Calculated properties

Compound  Case  Theory  Remark  Bader net atomic charge of the reacting Ru at the saddle point [e]  Bader net atomic charge of the reacting Mo at the saddle point [e]  Bader net atomic charge of the reacting Cl at the saddle point [e]
Ru(0001) (clean surface)  reaction MoCl5 → MoCl4* + Cl* at a full inhibitor layer of ethanol (bound by EtOH → C2H5O* + ½ H2; 5.7 per nm²), less one molecule per cell,, simulation cell cross-section 1.57 nm²  r2SCAN+rVV10  an unconfirmed saddle; the inhibitors move aside, over an unknown barrier  0.12  1.48  -0.52